1. regular O atom near the interface of amorphous Al2O3 on β-Ga2O3(-201), 1.1 Å into the amorphous Al2O3 from interface 1, total charge +1, reaction: O-H → H on another O, sought towards the channel's middle: r2SCAN (remark: one path at one site in one model; the start is hardly a minimum; the end is hardly a minimum; not checked against measurements) energy change of the reaction (products minus reactants) -0.02 eV
2. near-interfacial V_O in an amorphous HfO2/In3GaZn2O8 bilayer, both layers amorphous, 0.0 Å into the amorphous HfO2 from interface 2, total charge +1, reaction: H in the O vacancy → the vacancy + H on a nearby anion: HISS (remark: one path at one site in one model; the reactants have a lower arrangement; the products have a lower arrangement; not checked against measurements) energy change of the reaction (products minus reactants) 1.32 eV
3. gallium dangling bond back-bonded to three nitrogen atoms near the interface of SiO2 on polar Al0.25Ga0.75N faces, 0.6 Å into the Al0.25Ga0.75N from interface 1, the metal face, (0001), of Al0.25Ga0.75N against SiO2, total charge 0, reaction: Ga• + HCl → Ga-Cl + H: HISS (remark: one path at one site in one model; the released atom ends up bonded, not free; an end point may not be fully relaxed; may include a change elsewhere in the stack; the path dips below its start; not checked against measurements) energy change of the reaction (products minus reactants) -0.75 eV
4. Al3≡N• dangling bond near the Al2O3/Al0.25Ga0.75N(0001) interface, 1.1 Å into the Al0.25Ga0.75N from interface 2, the N face, (000-1), of Al0.25Ga0.75N against Al2O3, total charge 0, reaction: N• + H2 → N-H + H: r²SCAN+rVV10 (remark: one path at one site in one model; the start was held apart, and is no minimum; the H2 is bound to the site; the released atom ends up bonded, not free; not checked against measurements) energy change of the reaction (products minus reactants) -0.66 eV